DFT results

At the MS0 level, a neutral yttrium vacancy defect (site 1 of 2) in Ga4Au7Y3 in P-1, #2 (28-atom supercell, elemental reference states) (remark: doubtful: it includes the strain energy of another functional's geometry) shows a formation energy of 3.26 eV.